Calculated properties

Within DFT-r2SCAN, orthorhombic MgNb$_{2}$S$_{4}$ (Pnnm, #58) (remark: doubtful) is found to have a mean electron mass of 0.59 electron masses.

anti-La2O3-type Mg$_{3}$N$_{2}$ (+3% equibiaxial strain in (11$\bar{2}$0), other strain components zero) was studied in BLYP, where its mean electron mass equals 0.15 electron masses.

trigonal InHgGaF$_{6}$ (P312, #149) was studied in DFT-PBEsol, where its mean electron mass equals 0.50 electron masses.

Au2CdGeS4 (Pmn21) (+1.6% biaxial strain in the (100) plane, other dimensions held) was studied in DFT-PBEsol, where its mean electron mass equals 0.42 electron masses.

Within DFT-PBEsol, InGaAl2N4 (C2/m) is found to have a mean electron mass of 0.34 electron masses.

orthorhombic PbMgS$_{2}$ (Pmmn, #59) was studied in DFT-r2SCAN, where its mean electron mass equals 0.46 electron masses.

Within r²SCAN+rVV10, monoclinic C$_{7}$H$_{3}$F$_{2}$As (P2$_{1}$/m, #11) (at 4 GPa) is found to have a mean electron mass of 1.84 electron masses.

Within DFT-r2SCAN, triclinic ordered Sr$_{2}$Sn$_{0.75}$Ge$_{0.25}$P$_{2}$ (P1, #1) (lattice parameters set to Ba$_{8}$Sn$_{3}$GeP$_{8}$ values) (remark: doubtful) is found to have a mean electron mass of 0.55 electron masses.

beta-KrF2 (P42/mnm) was studied in HSE06+D3 (remark: doubtful), where its mean electron mass equals 1.35 electron masses.

C6Cl4O2 (P21/c) (-0.75% biaxial strain in the (001) plane) was studied in rVV10 (remark: doubtful), where its mean electron mass equals 3.41 electron masses.

Within mBJ, tetragonal ordered Sr$_{0.5}$Ca$_{0.5}$Cu$_{2}$O$_{2}$ (I$\bar{4}$m2, #119) ([100]–[001] shear strain: +6.75%) (remark: doubtful: the cells may differ in a second way, such as a distortion that only some of them made, so their differences needn't come from the stated change) is found to have a mean electron mass of 0.58 electron masses.

monoclinic C$_{10}$H$_{2}$I$_{2}$O$_{2}$S$_{2}$ (P2$_{1}$/c, #14) was studied in r²SCAN+D3(BJ), where its mean electron mass equals 2.70 electron masses.